DFT results

triclinic NH4Ge3O4(BO4) in P-1, triclinic, holes by HSE06 + SOC (remark: The holes are so heavy that they may hop rather than move in bands, which the calculation assumes) -> S (300 K, doping 1e+18 cm⁻³) 743 uV/K, S (300 K, doping 1e+19 cm⁻³) 545 uV/K, S (300 K, doping 1e+20 cm⁻³) 346 uV/K, S (300 K, doping 1e+21 cm⁻³) 138 uV/K
monoclinic Ba2SrIn2As4 in C2/m, monoclinic, holes by r2SCAN + SOC (remark: The undoped crystal's own electrons and holes change the coefficient by 10 μV/K or more up to 10¹⁸ per cm³ at 600 K and up to 10¹⁹ at 900 K, and the second set's often at heavier doping and lower temperature too. Those values, of which some even have their sign reversed, hang on the gap, and on giving electrons and holes the same relaxation time. r2SCAN usually makes a gap too narrow. HSE06 gives these bands a gap of 0.73 eV) -> S (300 K, doping 1e+18 cm⁻³) 508 uV/K, S (300 K, doping 1e+19 cm⁻³) 310 uV/K, S (300 K, doping 1e+20 cm⁻³) 127 uV/K, S (300 K, doping 1e+21 cm⁻³) 45 uV/K
tetragonal CaZnF4 in I4_1/a, tetragonal, holes by r2SCAN + SOC (remark: The holes are so heavy that they may hop rather than move in bands, which the calculation assumes) -> S (300 K, doping 1e+18 cm⁻³) 860 uV/K, S (300 K, doping 1e+19 cm⁻³) 662 uV/K, S (300 K, doping 1e+20 cm⁻³) 463 uV/K, S (300 K, doping 1e+21 cm⁻³) 263 uV/K
tetragonal molybdenum(VI) oxide in P4/nmm, tetragonal, CB electrons by r2SCAN + SOC (remark: The undoped crystal's own electrons and holes change the coefficient by 10 μV/K or more up to 10¹⁹ per cm³ at 300 K, up to 10²⁰ at 600 K and up to 10²⁰ at 900 K, and the second set's often at heavier doping and lower temperature too. Those values hang on the gap, and on giving electrons and holes the same relaxation time. r2SCAN usually makes a gap too narrow. HSE06 gives these bands a gap of 0.82 eV) -> S (300 K, doping 1e+18 cm⁻³) -194 uV/K, S (300 K, doping 1e+19 cm⁻³) -214 uV/K, S (300 K, doping 1e+20 cm⁻³) -101 uV/K, S (300 K, doping 1e+21 cm⁻³) -13 uV/K
MgAlON in Pca21, holes by r2SCAN + SOC -> S (300 K, doping 1e+18 cm⁻³) 634 uV/K, S (300 K, doping 1e+19 cm⁻³) 436 uV/K, S (300 K, doping 1e+20 cm⁻³) 238 uV/K, S (300 K, doping 1e+21 cm⁻³) 59 uV/K
orthorhombic silver niobium oxide in Cmcm, orthorhombic, holes by r2SCAN + SOC (remark: The undoped crystal's own electrons and holes change the coefficient by 10 μV/K or more up to 10¹⁸ per cm³ at 900 K, and the second set's often at heavier doping and lower temperature too. Those values hang on the gap, and on giving electrons and holes the same relaxation time. r2SCAN usually makes a gap too narrow. HSE06 gives these bands a gap of 2.36 eV) -> S (300 K, doping 1e+18 cm⁻³) 594 uV/K, S (300 K, doping 1e+19 cm⁻³) 400 uV/K, S (300 K, doping 1e+20 cm⁻³) 236 uV/K, S (300 K, doping 1e+21 cm⁻³) 145 uV/K
rhombohedral Mg2P2Se6 in R-3, rhombohedral, holes by HSE06 + SOC -> S (300 K, doping 1e+18 cm⁻³) 621 uV/K, S (300 K, doping 1e+19 cm⁻³) 423 uV/K, S (300 K, doping 1e+20 cm⁻³) 225 uV/K, S (300 K, doping 1e+21 cm⁻³) 52 uV/K
cubic cesium fluorosilicate in Fm-3m, cubic, CB electrons by HSE06 + SOC -> S (300 K, doping 1e+18 cm⁻³) -409 uV/K, S (300 K, doping 1e+19 cm⁻³) -218 uV/K, S (300 K, doping 1e+20 cm⁻³) -71 uV/K
orthorhombic silicon monotelluride in Cmc2_1, orthorhombic, holes by r2SCAN + SOC (remark: The undoped crystal's own electrons and holes change the coefficient by 10 μV/K or more up to 10¹⁸ per cm³ at 600 K and up to 10¹⁹ at 900 K, and the second set's often at heavier doping and lower temperature too. Those values, of which some even have their sign reversed, hang on the gap, and on giving electrons and holes the same relaxation time. r2SCAN usually makes a gap too narrow. HSE06 gives these bands a gap of 0.91 eV) -> S (300 K, doping 1e+18 cm⁻³) 564 uV/K, S (300 K, doping 1e+19 cm⁻³) 369 uV/K, S (300 K, doping 1e+20 cm⁻³) 199 uV/K, S (300 K, doping 1e+21 cm⁻³) 71 uV/K
monoclinic K2Hg3Ge2S8 in C2, monoclinic, holes by HSE06 + SOC -> S (300 K, doping 1e+18 cm⁻³) 460 uV/K, S (300 K, doping 1e+19 cm⁻³) 266 uV/K, S (300 K, doping 1e+20 cm⁻³) 100 uV/K, S (300 K, doping 1e+21 cm⁻³) 25 uV/K
trigonal CaSnTeO6 in P312, trigonal, CB electrons by HSE06 + SOC -> S (300 K, doping 1e+18 cm⁻³) -383 uV/K, S (300 K, doping 1e+19 cm⁻³) -194 uV/K, S (300 K, doping 1e+20 cm⁻³) -60 uV/K
triclinic Na2H4Te2O7 in P-1, triclinic, CB electrons by HSE06 + SOC -> S (300 K, doping 1e+18 cm⁻³) -662 uV/K, S (300 K, doping 1e+19 cm⁻³) -464 uV/K, S (300 K, doping 1e+20 cm⁻³) -269 uV/K, S (300 K, doping 1e+21 cm⁻³) -99 uV/K